crystal, space group, system, functional, remark, ⁷³Ge Fermi contact hyperfine interaction [MHz], ⁷³Ge anisotropic hf coupling A_aniso (A∥ = A_iso + 2A_aniso) [MHz]
alpha-quartz GeO2, P3121, "Mg on Ge's site, charge -1, spin 1/2, about C2 symmetry, nucleus: Ge with 4 O at 1.74 to 1.75 Å, 3.74 Å from the atom with the most spin, mean of 2 alike", HSE06 hybrid DFT, the isotropic part lacks core polarization, 0.53, -0.03
Ge (germanium), -, "Co(Ge), at the measured lattice, charge -1, spin 1, about C3v symmetry, nucleus: Ge with 1 Co at 2.36 Å and 3 Ge at 2.43 to 2.47 Å, 2.36 Å from the atom with the most spin, mean of 3 alike", r2SCAN on HSE06 geometries, sensitive to the k-mesh; the isotropic part lacks core polarization, -14.9, -0.12